DFT results

* alpha-Al2O3 in R-3c, Nb on Al's site, charge -1, 3 unpaired electrons: r2SCAN Nb off-site displacement Δr 0.04 Å
* bixbyite indium sesquioxide, substitutional Nb on the In site (NbIn), +2 charge state, on the C2 indium site: r2SCAN Nb off-site displacement Δr 0.03 Å